Computed values

BaErAgSe3 (space group Cmcm), for T = 300 K | r²SCAN+rVV10 | phonon frequency at 50% of cumulative κ_lat (grain size 100 nm) 43 cm^-1 | phonon frequency at 90% of cumulative κ_lat (grain size 100 nm) 102 cm^-1
Ag2MnSnTe4 (space group I-42m), at 300 K | r²SCAN+rVV10 | phonon frequency at 50% of cumulative κ_lat (grain size 100 nm) 30 cm^-1 | phonon frequency at 90% of cumulative κ_lat (grain size 100 nm) 76 cm^-1
MgMnB2O5 (space group P-1), for T = 300 K | r²SCAN+U | phonon frequency at 50% of cumulative κ_lat (grain size 100 nm) 96 cm^-1 | phonon frequency at 90% of cumulative κ_lat (grain size 100 nm) 277 cm^-1
calcium-ferrite-type CaGa2O4, for T = 600 K | DFT (r2SCAN) | phonon frequency at 50% of cumulative κ_lat (grain size 100 nm) 110 cm^-1 | phonon frequency at 90% of cumulative κ_lat (grain size 100 nm) 276 cm^-1